Calculated properties

With DFT (r2SCAN), we obtain for Mn2FePd3Ni3 (R32) (remark: not the ground state) a calculated E_gap of 0.00 eV.

Calculations on the (100) surface of Cs2CuMnCl6 (I4/mmm) (7.2 Å film) with hybrid DFT (HSE06) yield a calculated E_gap of 0.56 eV.

With hybrid DFT (HSE06), we obtain for the TiV2N(100) surface (P4/nmm) (9.0 Å slab) a calculated E_gap of 0.00 eV.

Calculations on In4ZrTe4 (P-1) with hybrid DFT (HSE06) yield a calculated E_gap of 0.35 eV.

With HISS, we obtain for the (110) surface of RuFe2Al3 (P4/mmm) (4.1 Å film) a calculated E_gap of 0.00 eV.

Calculations on the MgRh4Se8(001) surface (F-43m) (10.4 Å slab) with hybrid DFT (HSE06) yield a calculated E_gap of 0.00 eV.

Calculations on the Zr4AuIn3(110) surface (P4/mmm) (4.4 Å slab) with DFT (PBEsol) yield a calculated E_gap of 0.00 eV.

With hybrid DFT (HSE06), we obtain for the Ca2Pd6Ge3(10-10) surface (P-62m) (18.9 Å slab) a calculated E_gap of 0.00 eV.

Calculations on the Hf2TiCrN4(100) surface (I-4m2) (8.8 Å slab) with HSE03 yield a calculated E_gap of 0.00 eV.

Calculations on the (010) surface of Zn4SSe3 (Cm) (7.9 Å film) with hybrid DFT (HSE06) yield a calculated E_gap of 3.05 eV.

Calculations on the Zr2PdAl2(100) surface (P4/mbm) (9.7 Å slab) with HSE12 yield a calculated E_gap of 0.00 eV.

With hybrid DFT (HSE06), we obtain for Ca2Fe2P2CN (Imma) a calculated E_gap of 0.00 eV.

Calculations on Hg3ZnTe4 (R3m) with hybrid DFT (HSE06) yield a calculated E_gap of 0.27 eV.

With hybrid DFT (HSE06), we obtain for a (110)-oriented film of CaMgY2 (~8 Å thick, indexed on the ordered crystal's axes, outermost Ca replaced by Na) a calculated E_gap of 0.00 eV.

Calculations on the CaAg3Ga3(001) surface (P21/m) (8.9 Å slab) with DFT (PBEsol) yield a calculated E_gap of 0.00 eV.

With HISS+SOC, we obtain for the Cs2CuAuBr6(100) surface (I4/mmm) (15.1 Å slab) a calculated E_gap of 2.01 eV.

Calculations on a sheet of NaH3O2 (Pbca) (2 layers) with HISS yield a calculated E_gap of 6.55 eV.

Calculations on Mo3MnRu2 (P4/mmm) with hybrid DFT (HSE06) yield a calculated E_gap of 0.00 eV.

Calculations on the Ta4Cr(100) surface (I4/m) (3.6 Å slab) with r²SCAN+rVV10 yield a calculated E_gap of 0.00 eV.

Calculations on the Fe5Ga(100) surface (C2/m) (10.4 Å slab) with hybrid DFT (HSE06) yield a calculated E_gap of 0.00 eV.

With hybrid DFT (HSE06), we obtain for the CaHf2Ir2(100) surface (I4/mmm) (8.8 Å slab) a calculated E_gap of 0.00 eV.

Calculations on the Cu5Al2Si(100) surface (I4/mmm) (9.4 Å slab) with r²SCAN+D4 yield a calculated E_gap of 0.00 eV.

With DFT (r2SCAN), we obtain for the BaSr(110) surface (I41/amd) (10.1 Å slab) a calculated E_gap of 0.00 eV.

With hybrid DFT (HSE06), we obtain for Mg6ZnAl (Cmmm) a calculated E_gap of 0.00 eV.

With HSE12, we obtain for the Ag2Cu3Al(110) surface (P2/m) (9.4 Å slab) a calculated E_gap of 0.00 eV.

Calculations on SrMg2Au4Al (R-3m) with HSEsol yield a calculated E_gap of 0.00 eV.

With hybrid DFT (HSE06), we obtain for the Mg2ScCu(100) surface (I4/mmm) (8.9 Å slab) a calculated E_gap of 0.00 eV.

With r²SCAN+SOC, we obtain for SrPtSb (P-6m2) a calculated E_gap of 0.00 eV.

With HISS, we obtain for Hf3NbAl2C2 (P3m1) a calculated E_gap of 0.00 eV.

With rev-vdW-DF2, we obtain for NaGeF2Br (P21/m) a calculated E_gap of 3.59 eV.

With DFT (r2SCAN), we obtain for a sheet of W2O3I4 (C2/m) (1 layer) a calculated E_gap of 0.00 eV.

With hybrid DFT (HSE06), we obtain for the K2NaTiOF5(100) surface (I4mm) (5.9 Å slab) a calculated E_gap of 6.44 eV.